DFT results

amorphous In-Ga oxide (In:Ga = 1:1), O atom (bonded to 3 In and 1 Ga at 1.85 to 2.55 Å), defect-free, quenched sample 1 | r²SCAN with semicore states (remark: such values missed their lab check; a learned potential made the glass) | oxygen-17 quadrupolar coupling C_Q: 2.66 MHz
amorphous In-Ga-Zn oxide (In:Ga:Zn = 2:1:1), O atom (bonded to 2 In and 2 Zn; 2.76 Å from the defect) at an O vacancy (charge +2; the missing O was bonded to 2 In, 1 Ga and 1 Zn; nearest metals Zn at 2.2 Å, Ga at 2.4 Å, In at 2.4 Å, In at 2.6 Å and Zn at 3.5 Å) | DFT-r2SCAN (remark: not checked against measurements; a learned potential made the glass; without the cell's charged background, about 0.2 eV higher per unit of positive charge; with the core hole its sign may differ) | O 1s binding energy shift in the initial-state approximation, relative to the O mean in the pristine film: 0.22 eV | initial-state O 1s core-level shift (CLS) from the same atom's binding energy in the pristine structure: 0.49 eV
Nb_Mo–H_ad defect pair in a free-standing trigonal-prismatic (2H) MoS2 monolayer | dielectric-dependent range-separated hybrid r²SCAN | ground-state charge for electron chemical potential at midgap: 0.00 e | highest thermodynamically stable charge state: 1 e | minimum stable defect charge q_min: -1 e
Ruddlesden–Popper (RP) compound Sr2ZrO4, film orientation: (001), biaxial strain: -2%, space group: Pbca, axes: ideal Ruddlesden-Popper cell, a ≤ b | DFT-PBEsol (remark: the same calculation in PBEsol on the r2SCAN+rVV10 structure missed its lab check) | electronic dielectric constant along a: 4.23 | ε^∞_bb: 4.23 | high-frequency dielectric constant along c: 4.18
amorphous indium zinc oxide with an atomic In:Zn ratio of 1:1, O atom (bonded to 3 In and 1 Zn at 1.90 to 2.38 Å), quenched sample no. 1, free of defects | DFT-r2SCAN (remark: such values missed their lab check; a learned potential made the glass) | oxygen-17 quadrupolar coupling C_Q: 2.38 MHz | asymmetry parameter of the nuclear quadrupole interaction: 0.24
the gas-phase dissociation GeF3Br⁻ → GeF3 + Br⁻ | ωB97M-V//ωB97X-D3(BJ) (remark: not checked against measurements) | ΔE_diss(0 K): 1.96 eV
SnO2 (P42/mnm) heavily doped with W to 1.7×10²¹ cm⁻³ (6.25% substitution of Sn), periodic array of neutral dopants, at the undoped r2SCAN lattice, site symmetry mmm | DFT-r2SCAN (remark: not checked against measurements) | mean radius R_1 of the first coordination shell of W: 2.004 angstrom | minimum nearest-neighbor bond length d_min of W: 1.975 angstrom | longest W nearest-neighbor bond length: 2.019 angstrom | magnitude of the W off-centring from the lattice site: 0.00 angstrom | total magnetic moment per dopant: 1.5 μB | average nearest-neighbor distance of the replaced atom in the undoped crystal: 2.064 angstrom
H2 adsorbed on Ir(211) | RPBE//rev-vdW-DF2 (remark: the same calculation in rev-vdW-DF2 missed its lab check; some starts fell apart, so it may be short-lived) | adsorbate binding energy (negative = attractive): 0.02 eV
a-InGaZnO4 (low density, 5.53 g/cc), O atom (bonded to 2 In and 2 Zn at 2.07 to 2.17 Å), quenched sample no. 5, free of defects | HSE06 on r²SCAN geometries (remark: such values missed their lab check; a learned potential made the glass) | oxygen-17 quadrupolar coupling C_Q: 4.48 MHz
surface reaction CCCHCHCCC_ads → CCHCHCC_ads + C2_ads over Mo(110) | optB88-vdW//rev-vdW-DF2 (remark: the same calculation in rev-vdW-DF2 missed its lab check; the saddle has no imaginary mode on a rigid slab) | activation energy from the adsorbed reactant: 1.03 eV
Si–O bond cleavage in Si(OH)3-OGe(OH)3 (a cluster model of SiGe oxide) by HF and H3O⁺ in aqueous solution, 1 M pre-complexed etchant, +3 explicit H2O, associative route | LC-ωPBE-D3(BJ)/SMD//B3LYP-D4 (remark: this method missed its lab check) | Gibbs free energy of the reactant complex relative to the separated reactants at 25 °C: 16.8 kJ mol⁻¹ | free energy of TS1 (Si–F formation with H transfer) relative to the isolated reactants at 25 °C: 60.9 kJ mol⁻¹ | ΔG(INT1, adduct) at 25 °C relative to separated reactants: 30.6 kJ mol⁻¹ | ΔG(IM2) relative to isolated reactants (adduct, T = 25 °C): 21.7 kJ mol⁻¹ | Gibbs free energy of TS3 (Si-O bond cleavage) relative to the separated reactants at 25 °C: 36.6 kJ mol⁻¹ | ΔG_PC relative to isolated reactants (T = 25 °C): 11.0 kJ mol⁻¹
wurtzite GaN with La on 33.3% of the cation sites, stress-free, one quasi-random Ga32La16N48 cell | DFT-r2SCAN (remark: the same calculation in HSE06 missed its lab check) | calculated electronic band gap (counting any defect levels): 1.51 eV
a-Al2O3 functionalized with OH at 7.2 groups/nm², surface Al atom (bonded to 5 O, and to F of the adsorbate; 2.0 Å below the adsorbate-free surface's top heavy atom) beside intact adsorbed SiMe3F, adsorbed at an areal density of 0.90/nm² | PBEsol ΔSCF on r²SCAN+rVV10 geometries (remark: its lab check passed, but had no case like this; one small patch, and a learned potential made the glass; the surface is metastable, as it has a lower form; its calibration, in a metal, may not carry over) | binding energy E_b of the aluminum 2p3/2 level with respect to the vacuum level of the surface without adsorbates (calibrated to one measured line): 79.81 eV
Ru atom occupying an Cu site in amorphous Cu50Zr50, sample mean, one value per site | DFT-r2SCAN (remark: a learned potential made the glass) | atomic magnetic moment of Ru: 0.0 μB | nearest-neighbor distance of Ru: 2.55 angstrom
HF2⁻-induced Si–C bond scission in Si(CH3)3–CH3 (low-k OSG cluster model) in aqueous solution, 3 extra explicit H2O, [etchant] = 1 M, direct route, no adduct | LC-ωPBE-D3(BJ)/SMD//B3LYP-D4 (remark: this method missed its lab check; the change with temperature is unreliable; B3LYP-D4 and ωB97M-V disagree, so the saddle may be misplaced) | log10 of the per-bond transition state theory rate in s⁻¹ at 80 °C in 1 M etchant: -15.9
monoclinic hafnia (P2_1/c, monoclinic), complex of hydrogen at an interstitial site and hydrogen at an interstitial site, overall spin moment 1 μB when the defect charge is -1, 0 μB when it is -2, metastable arrangement when it is -1 | HISS (remark: one charge is never the lowest (negative U); it has rearranged away from the named sites; the pair isn't bound at some charges; such values missed their lab check) | Franck–Condon shift d_FC in charge state -1, from the geometry of charge state -2: 1.85 eV | Huang–Rhys factor in charge state -1, starting from the geometry of charge state -2: 53 | ħΩ (charge -1, -1/-2 configuration coordinate): 32 meV | Franck–Condon shift d_FC in charge state -2, from the geometry of charge state -1: 2.13 eV | Huang–Rhys factor in charge state -2, starting from the geometry of charge state -1: 49 | ħΩ (charge -2, -1/-2 configuration coordinate): 40 meV
bixbyite In2O3 (Ia-3), interstitial Al, charge +3 | DFT-HSE06 | interatomic separation r(Al-O) for the 2 O atoms closest to Al: 1.73 angstrom | radial force constant k_r between Al and each of its 2 nearest O neighbours: 18.0 eV/Å² | 3rd to 4th shortest Al–O interatomic distance: 1.77 angstrom | Al–O bond-stretching force constant k (3rd–4th closest O atoms): 14.0 eV/Å² | nearest-neighbor Al–In distance: 2.71 angstrom | radial force constant of the shortest Al–In pair: 6.4 eV/Å²
hexagonal wurtzite AlN, (0001) film, biaxial strain ε = -2%, lowest-lying unconstrained +P to −P path found, 48 f.u. | DFT-r2SCAN (remark: not checked against measurements) | switching barrier E_b: 101.7 meV per formula unit
hydroxylated β-Ga2O3(010) surface (5.8 terminal OH nm⁻², 5.8 bridging OH nm⁻²), reaction O-H* + GaEt3 → O-GaEt2* + C2H6 (first ligand exchange), surface cell area 1.37 nm² | r²SCAN+rVV10 | change in activation energy on including ZPE, with the adsorbed state as the initial state: -0.09 eV | change in the transition-state energy on including ZPE, versus separated reactants: -0.08 eV | ΔE_ZPE of adsorption, prior to reaction: 0.02 eV | ΔZPE of reaction (separated reactants → separated products): 0.00 eV
Sc-terminated ScSi(010) surface with one Sc atom at 2.6 Å depth replaced by O, axes c < a < b, O relaxes off the site | rev-vdW-DF2 (remark: this method missed its lab check on pure metals) | substitution energy of O for Sc (O referenced to gas-phase H2O minus H2, Sc to solid Sc): 2.04 eV | impurity segregation energy, E(this site) − E(same site type 4.8 Å deep): -0.16 eV
bare (100) face of TiN, reaction [C6H13S]* + MoO2Cl2 → Cl* + [C6H13S]MoO2Cl at a full inhibitor layer of hexanethiol (bound by HexSH → C6H13S* + ½ H2; 5.6 per nm²), 1.78 nm² supercell, gas pressure 10 Pa | transition-state theory on optB88-vdW//r²SCAN+rVV10 (remark: not checked against measurements; from a constrained structure, not a true saddle; its electronic state is in doubt; the top may be a constrained point on the way into the layer; with estimated vibrations) | Arrhenius activation energy of the reaction from the adsorbed state at 400 °C: 2.03 eV | log k (base 10, k in s⁻¹) for the surface reaction from the adsorbed state at 400 °C: -3.2
hexagonal lanthana (P-3m1, trigonal), lanthanum-vacancy-assisted migration of lanthanum-site zinc, path: the lowest for long-range travel within one plane, charge -4 | DFT-r2SCAN (remark: the pair may not be bound; a rival form or path lies close; not checked against measurements) | minimum eigenvalue of ΔP_ij = P_ij(saddle) − ⟨P_ij(ground state)⟩, averaged over orientations, P being the elastic dipole tensor (positive for expansion): -6.1 eV | intermediate principal value of the saddle-point elastic dipole tensor relative to the orientation-averaged ground state (positive = expansive): -0.3 eV | highest principal value of the activation elastic dipole tensor (saddle point minus orientation-averaged ground state, positive for expansion): 11.1 eV
transition state for CH3CH2OH + Si(NH2)(OSiH3)3 → NH3 + Si(OSiH3)3(OCH2CH3) in the gas phase, singlet path; second reactant: a molecular model of an amino group on oxide; surface modeled: silicon oxynitride | ωB97X-D3(BJ) | imaginary frequency magnitude: 1178 cm⁻¹ | net Hirshfeld charge on the first reactant moiety: 0.04 e
Σ5(430)/(100)[001] asymmetric tilt GB in fcc Ag | RPBE (remark: the same calculation in r2SCAN missed its lab check) | grain boundary energy: 0.434 J/m2